Calculated properties

Al4N3P (No. 215) by optB88-vdW -> bulk modulus 152 GPa